First-principles data

PBEsol run on a (101) superlattice of rutile TiO2 and ZrO2, 1 and 3 cation planes in turn, stress-free, space group Pc, the ideal rutile cell's axes (remark: the same calculation in r2SCAN+rVV10 missed its lab check; the cell is polar, so this may be a frozen ferroelectric's response; undoped rutile TiO2 comes out much too soft) finished: soft-mode frequency along a = 195 cm-1, soft-mode frequency along b = 178 cm-1, soft-mode frequency along c = 204 cm-1, soft-mode share of the ionic permittivity along a = 0.44, soft-mode share of the ionic permittivity along b = 0.32, soft-mode share of the ionic permittivity along c = 0.18
r2SCAN+rVV10 run on perovskite SrTiO3 with 2 Ba for Sr and 2 Hf for Ti in 8 formula units, one quasi-random cell, stress-free, space group Cc, pseudocubic axes a ≤ b ≤ c (remark: this method missed its lab check; the cell is polar, so this may be a frozen ferroelectric's response; omits the quantum motion that keeps real SrTiO3 non-polar) finished: soft-mode frequency along a = 162 cm-1, soft-mode frequency along b = 162 cm-1, soft-mode frequency along c = 88 cm-1, soft-mode share of the ionic permittivity along a = 0.18, soft-mode share of the ionic permittivity along b = 0.18, soft-mode share of the ionic permittivity along c = 0.11
PBEsol run on CaTiO3/CaZrO3 superlattice (perovskite structure, (110) orientation), alternating 1 and 1 cation layers, zero stress, space group P21/c, pseudocubic axes with a ≤ b (remark: the same calculation in r2SCAN+rVV10 missed its lab check) finished: soft-mode frequency along a = 225 cm-1, soft-mode frequency along b = 196 cm-1, soft-mode frequency along c = 125 cm-1, soft-mode share of the ionic permittivity along a = 0.48, soft-mode share of the ionic permittivity along b = 0.50, soft-mode share of the ionic permittivity along c = 0.20
LDA run on rock-salt SrO with 2 Be for Sr in 16 formula units, one quasi-random cell, stress-free, space group P-1, pseudocubic axes a ≤ b ≤ c (remark: the same calculation in r2SCAN+rVV10 missed its lab check) finished: soft-mode frequency along a = 218 cm-1, soft-mode frequency along b = 184 cm-1, soft-mode frequency along c = 215 cm-1, soft-mode share of the ionic permittivity along a = 0.21, soft-mode share of the ionic permittivity along b = 0.15, soft-mode share of the ionic permittivity along c = 0.18